{"compound": "WSeTe", "system": "2D sheet, parallel-stacked bilayer, Se on top of W", "method": "RPBE", "remark": "doubtful", "ionization potential [eV]": 3.9}
{"compound": "InGaS2", "system": "sheet", "method": "HSE06+D3(BJ)", "remark": "doubtful", "ionization potential [eV]": 6.7}